Calculated properties

transition-state theory on r2SCAN+rVV10 predicts that aniline adsorbed on β-Si3N4(0001) surface with 6.0 Cl atoms and 6.0 NH groups per nm² (1.50 nm² supercell, gas pressure 10 Pa) (remark: not checked against measurements) has a log10 of the equilibrium fractional coverage by the intact molecule, ignoring reactions (250 °C) of -9.1.

transition-state theory on ωB97M-V//r2SCAN+rVV10 gives bis(tert-butylimido)bis(dimethylamido)molybdenum adsorbed on a full inhibitor layer of (dimethylamino)trimethylsilane (bound by SiMe3(NMe2) + H* → SiC3H9* + C2H7N; 2.8 per nm²) on amorphous SiO2 with 4.1 OH per 100 Å² of surface (1.45 nm² supercell, gas pressure 10 Pa) (remark: not checked against measurements; one patch of a glass that a learned potential made; the slab has a lower form; with estimated vibrations) a log10 of the equilibrium fractional coverage by the intact molecule, ignoring reactions (250 °C) of -8.7.

transition-state theory on optB88-vdW//r2SCAN+rVV10 gives trichloro(cyclopentadienyl)hafnium adsorbed on clean Ru(0001) (1.01 nm² supercell, gas pressure 10 Pa) (remark: not checked against measurements; the adsorbed molecule has a nearly broken bond) a log10 of the equilibrium fractional coverage by the intact molecule, ignoring reactions (250 °C) of 0.0.

transition-state theory on r2SCAN+rVV10 gives tetrakis(dimethylamido)hafnium adsorbed on a full inhibitor layer of pyrrole (bound by pyrrole + OH* → C4H4N* + H2O; 3.3 per nm²), less one molecule per cell, on amorphous HfO2 with 6.7 OH per 100 Å² of surface (1.19 nm² supercell, gas pressure 10 Pa) (remark: not checked against measurements; one patch of a glass that a learned potential made; with estimated vibrations) a log10 of the equilibrium fractional coverage by the intact molecule, ignoring reactions (250 °C) of -4.6.

transition-state theory on r2SCAN+rVV10 predicts that MoCl5 adsorbed on a full inhibitor layer of pivalic acid (bound by tBuCOOH + OH* → C5H9O2* + H2O; 3.6 per nm²), less one molecule per cell, on amorphous Al2O3 with 7.2 OH per nm² (1.11 nm² cell, gas at 10 Pa) (remark: not checked against measurements; one patch of a glass that a learned potential made; the slab has a lower form; with estimated vibrations) has a log10 of the equilibrium fractional coverage by the intact molecule, ignoring reactions (400 °C) of -7.7.

transition-state theory on optB88-vdW//r2SCAN+rVV10 predicts that MoO2Cl2 adsorbed on a full inhibitor layer of bis(dimethylamino)dimethylsilane (bound by SiMe2(NMe2)2 → SiC6H17N2* + ½ H2; 2.0 per nm²) on clean Mo(110) (1.54 nm² supercell, gas pressure 10 Pa) (remark: not checked against measurements; the adsorbed precursor is ionized, so this holds only at about one per cell; with estimated vibrations) has a log10 of the equilibrium fractional coverage by the intact molecule, ignoring reactions (400 °C) of -3.0.

transition-state theory on r2SCAN+rVV10 gives (cyclopentadienyl)tris(dimethylamido)hafnium adsorbed on a full inhibitor layer of CF3COOH (bound by CF3COOH → C2O2F3* + ½ H2; 6.1 per nm²), less one molecule per cell, on clean Cu(111) (1.48 nm² supercell, gas pressure 10 Pa) (remark: not checked against measurements; the adsorbed precursor is ionized, so this holds only at about one per cell; with estimated vibrations) a log10 of the equilibrium fractional coverage by the intact molecule, ignoring reactions (250 °C) of -7.1.

transition-state theory on r2SCAN+rVV10 predicts that MoCl5 adsorbed on a full inhibitor layer of N,N-dimethylaniline (bound by PhNMe2 → C8H10N* + ½ H2; 2.0 per nm²), less one molecule per cell, on clean W(110) (1.48 nm² supercell, gas pressure 10 Pa) (remark: not checked against measurements; with estimated vibrations) has a log10 of the equilibrium fractional coverage by the intact molecule, ignoring reactions (400 °C) of 0.0.

transition-state theory on optB88-vdW//r2SCAN+rVV10 gives tetrakis(dimethylamido)molybdenum adsorbed on clean Pt(111) (1.07 nm² supercell, gas pressure 10 Pa) (remark: not checked against measurements; its electronic state is in doubt) a log10 of the equilibrium fractional coverage by the intact molecule, ignoring reactions (250 °C) of 0.0.

transition-state theory on r2SCAN+rVV10 gives MoOCl4 adsorbed on a full inhibitor layer of butanal (bound by butanal → C4H7O* + ½ H2; 5.6 per nm²), less one molecule per cell, on bare TiN(100) slab (1.78 nm² supercell, gas pressure 10 Pa) (remark: not checked against measurements; its electronic state is in doubt; the adsorbed precursor is ionized, so this holds only at about one per cell; with estimated vibrations) a log10 of the equilibrium fractional coverage by the intact molecule, ignoring reactions (400 °C) of -0.3.

transition-state theory on optB88-vdW//r2SCAN+rVV10 predicts that MoO2Cl2 adsorbed on a full inhibitor layer of butanethiol (bound by BuSH + OH* → C4H9S* + H2O; 2.7 per nm²), less one molecule per cell, on amorphous TiO2 with 4.1 OH per 100 Å² of surface (1.46 nm² supercell, gas pressure 10 Pa) (remark: not checked against measurements; one patch of a glass that a learned potential made; with estimated vibrations) has a log10 of the equilibrium fractional coverage by the intact molecule, ignoring reactions (400 °C) of -3.0.